A Ga atom (bonded to 5 O; 2.94 Å from the defect) at interstitial H (charge -1; as a hydroxyl; nearest metals Ga at 2.4 Å, Ga at 2.6 Å, Ga at 2.8 Å, Ga at 2.8 Å and Ga at 2.9 Å) in am-Ga2O3 was studied in LAK on r²SCAN geometries (remark: such values missed their lab check; a learned potential made the glass; metals trap two of the electrons), where its C_Q (e²qQ/h) of ⁷¹Ga equals 19.9 MHz.
A Ga atom (bonded to 4 O; 3.29 Å from the defect) at an O vacancy with one H 4.2 Å away (charge -1; as H on metal; the missing O was bonded to 2 In, 1 Ga and 1 Zn; the metals nearest to the vacant site are In at 1.6 Å, In at 2.0 Å, Zn at 2.2 Å, Ga at 3.3 Å and Ga at 3.4 Å) in am-InGaZnO4 was studied in r²SCAN (remark: such values missed their lab check; a learned potential made the glass; metals trap two of the electrons, and in HSE06 such forms are almost never as stable as charge +1), where its C_Q (e²qQ/h) of ⁷¹Ga equals -11.7 MHz and its quadrupolar asymmetry equals 0.66.
Within HSE06 on r²SCAN geometries, a Ga atom (bonded to 4 O; 3.72 Å from the defect) at interstitial H (charge -1; as H on metal; nearest metals In at 1.8 Å, In at 2.0 Å, Ga at 3.1 Å, Ga at 3.5 Å and Ga at 3.7 Å) in amorphous indium-gallium oxide (1:1 In:Ga) (remark: such values missed their lab check; a learned potential made the glass; usually not the lowest form at this charge) is found to have a C_Q (e²qQ/h) of ⁷¹Ga of -15.1 MHz.
Within LAK on r²SCAN geometries, a Ga atom (bonded to 4 O at 1.81 to 1.90 Å) (the lower in coupling of 2 such) in amorphous In-Ga oxide (In:Ga = 1:5) (defect-free, quenched sample 3) (remark: such values missed their lab check; a learned potential made the glass) is found to have a C_Q (e²qQ/h) of ⁷¹Ga of -23.5 MHz.
Within LAK on r²SCAN geometries, a Ga atom (bonded to 4 O; 3.11 Å from the defect) at interstitial H (charge -1; as H on metal; nearest metals Ga at 1.6 Å, In at 2.1 Å, Ga at 3.0 Å, Ga at 3.1 Å and Ga at 3.4 Å) in amorphous indium-gallium oxide (2:1 In:Ga) (remark: such values missed their lab check; a learned potential made the glass; usually not the lowest form at this charge) is found to have a C_Q (e²qQ/h) of ⁷¹Ga of -16.7 MHz.
Within LAK on r²SCAN geometries, a Ga atom (bonded to 5 O; 3.82 Å from the defect) at interstitial H (charge -1; as H on metal; nearest metals In at 1.8 Å, Ga at 1.9 Å, Ga at 2.6 Å, In at 2.7 Å and Ga at 3.2 Å) in amorphous In-Ga oxide (In:Ga = 1:2) (remark: such values missed their lab check; a learned potential made the glass; usually not the lowest form at this charge) is found to have a C_Q (e²qQ/h) of ⁷¹Ga of 24.4 MHz.
A Ga atom (bonded to 6 O at 1.90 to 2.12 Å) in amorphous gallium-zinc oxide (5:1 Ga:Zn) (sample 7, generated by quenching, no defect introduced) was studied in LAK on r²SCAN geometries (remark: such values missed their lab check; a learned potential made the glass), where its C_Q (e²qQ/h) of ⁷¹Ga equals -15.4 MHz.
Within LAK on r²SCAN geometries, a Ga atom (bonded to 4 O; 3.83 Å from the defect) at an O vacancy holding two H (charge +2; as one H on metal and a hydroxyl; the missing O was bonded to 1 Ga and 2 Zn; nearest metals Ga at 1.7 Å, Zn at 2.1 Å, Zn at 2.1 Å, Zn at 2.9 Å and Zn at 3.8 Å) in amorphous Ga-Zn oxide (Ga:Zn = 1:1) (remark: such values missed their lab check; a learned potential made the glass) is found to have a C_Q (e²qQ/h) of ⁷¹Ga of -13.9 MHz.
Within r²SCAN with semicore states, a Ga atom (bonded to 4 O at 1.81 to 1.90 Å) (the higher in coupling of 2 such) in amorphous gallium-zinc oxide (2:1 Ga:Zn) (sample 8, generated by quenching, no defect introduced) (remark: such values missed their lab check; a learned potential made the glass) is found to have a C_Q (e²qQ/h) of ⁷¹Ga of 14.8 MHz.
Within LAK on r²SCAN geometries, a Ga atom (bonded to 5 O at 1.86 to 2.02 Å) in non-crystalline In–Ga–Zn oxide with [In]:[Ga]:[Zn] = 1:3:2 (sample 6, generated by quenching, no defect introduced) (remark: such values missed their lab check; a learned potential made the glass) is found to have a C_Q (e²qQ/h) of ⁷¹Ga of -7.8 MHz.
Within LAK on r²SCAN geometries, a Ga atom (bonded to 4 O; 3.09 Å from the defect) at an O vacancy holding one H (charge +1; as H on metal; the missing O was bonded to 1 In, 1 Ga and 2 Zn; nearest metals Zn at 1.9 Å, Zn at 1.9 Å, In at 2.2 Å, Ga at 2.5 Å and Ga at 3.6 Å) in non-crystalline In–Ga–Zn oxide with [In]:[Ga]:[Zn] = 1:4:1 (remark: such values missed their lab check; a learned potential made the glass) is found to have a C_Q (e²qQ/h) of ⁷¹Ga of 11.7 MHz.
A Ga atom (bonded to 5 O at 1.85 to 2.33 Å) in non-crystalline In–Ga–Zn oxide with [In]:[Ga]:[Zn] = 2:3:1 (sample 4, generated by quenching, no defect introduced) was studied in r²SCAN with semicore states (remark: such values missed their lab check; a learned potential made the glass; the sign means little, as η is near 1), where its C_Q (e²qQ/h) of ⁷¹Ga equals -17.2 MHz.